Calculated properties

compound  symmetry  functional  V/N [A^3/atom]
C14H10O5  P-1  r2SCAN+rVV10  9